Q: What does r²SCAN ΔSCF on r²SCAN+rVV10 geometries give for a Br atom (bonded to Si and Co of the surface; one of 2 alike) of reacted Br2 (split into 2 × Br (on Co and Si)) on (111)-oriented CoSi2 with a bare surface ending in the atomic planes Si, Co, Si (at a coverage of 0.91/nm²) (remark: not checked against measurements; other products may be lower)?
A: The ΔE_B(Br 3d5/2) vs. Br bonded to Br in Br2(g), Φ of the adsorbate-free surface added is -3.24 eV, the ΔBE_initial(Br 3d5/2) vs Br bonded to Br in gas-phase Br2 (adsorbate-free surface WF added) is -0.02 eV and the final-state contribution ΔE_final to the Br 3d5/2 BE shift from Br bonded to a neighboring Br in gaseous Br2 (vacuum-referenced by adding the adsorbate-free surface's work function) is -3.22 eV.